Calculated properties

GaAuZr (C2/m) was studied in DFT-PBEsol, where its longitudinal wave speed cL in a polycrystal equals 4.430 km s⁻¹, its S-wave velocity of the polycrystalline material equals 2.243 km s⁻¹ and its Debye temperature from elastic constants equals 286.4 K.
Within MACE-MPA-0 (machine-learned potential), Ga₄GeSb₂Te (I4̄2m) is found to have an enthalpy of formation of -0.17 eV/atom.
Within DFT-r2SCAN, NaHClF (Pmn2₁) (remark: doubtful: two programs disagree under PBEsol) is found to have an ω_max(Γ) of the simulation cell of 2507 cm^-1.
Within DFT-r2SCAN, Nb₂CSb (R3̄m) is found to have a mean atomic volume of 16.2 A^3/atom.
Within SCAN0, Sc₄Ba₃O₉ (R3̄m) (constrained to the Ba₃Lu₄O₉ lattice) is found to have a calculated band gap Eg of 5.64 eV.
Within DFT-r2SCAN, Al5P3As2 (C2) is found to have a mean atomic volume of 21.4 A^3/atom.
AuLiZr₂ (P4/mmm) (constrained to the Zr₂PdAu lattice) was studied in DFT-HSE06, where its electronic DOS in a window of about ±0.2 eV centered on the Fermi energy equals 0.834 states/eV per atom and its avg. Fermi velocity vF equals 4.293 10⁵ m/s.
Within SG4, CaLa2ZrO6 (R-3) (remark: without LO-TO splitting) is found to have a highest phonon wavenumber at q = 0 (without LO–TO splitting) of 662 cm^-1.
Ti₂N₂O (C2/m) (constrained to the Hf₂N₂O lattice) was studied in DFT-HSE06, where its average nearest-neighbour interatomic distance equals 1.852 angstrom and its mean bond length between the Ti site and its 6 nearest neighbours equals 2.170 angstrom.
Rb2PdHg2Cl8 (C2/m) (+1.5% shear strain between [010] and [001]) was studied in DFT-PBEsol (remark: without LO-TO splitting), where its highest phonon wavenumber at q = 0 (without LO–TO splitting) equals 341 cm^-1.
LuLaCdSiO₆ (R3) was studied in DFT-HSE06, where its calculated min. direct gap equals 5.540 eV.
Within DFT-PBEsol, MgCdO2 (R3m) (+3.6% biaxial strain in the (0001) plane) (remark: doubtful: two programs disagree under PBEsol) is found to have a κL along the c axis at 300 K of 13.01 W/(m·K).
CuKH₂ (C2/m) was studied in DFT-r2SCAN, where its mean atomic volume equals 15.7 A^3/atom.
Cs2SiH6 (Fm-3m) was studied in DFT-PBEsol, where its compression modulus equals 19 GPa.
Co₂MnLu₂ (Immm) was studied in HISS, where its electronic DOS in a window of about ±0.2 eV centered on the Fermi energy equals 0.432 states/eV per atom, its spin polarisation of the electronic states near the Fermi level equals 2.20 % and its maximum spin magnetic moment on a single atom equals 4.333 μB.
Within DFT-r2SCAN, GaMg₂Si (Amm2) (-2.25% axial strain in the [100] direction) is found to have an electronic DOS in a window of about ±0.2 eV centered on the Fermi energy of 0.166 states/eV per atom, an avg. Fermi velocity vF of 9.940 10⁵ m/s, a strain energy per atom of 3.984 meV/atom and a uniaxial stress (tension positive) of -3.057 GPa.